Simulation summary

formula & system & theory & first reactant's Hirshfeld charge on rhodium [e] & bond distance d(Si–H) (reactant 2, reacting bond) [angstrom] & MBO(Si–H) for the reacting bond in the second reactant & Hirshfeld atomic charge q(Si) in the second reactant [e] \\
\hline
the gas-phase oxidative addition Rh(Me-amd)(CO)2 + SiH2Cl2 → RhH(Me-amd)(SiHCl2)(CO)2 & Me-amd: N,N'-dimethylacetamidinate & ωB97X-D3(BJ) & 0.22 & 1.47 & 0.94 & 0.35 \\